DFT results

At the SCAN level, Ti (Im-3m) shows a calculated band gap of 0.00 eV. Experiment gives it a band gap of 0 eV (β (bcc), metallic, no gap).

According to MACE-MPA-0 (machine-learned potential), Cl<sub>6</sub>InMgV (P312) (remark: doubtful: it relaxed to a cell whose proportions differ from the given one's by over 8%) has a volume of 28.6 Å³ per atom.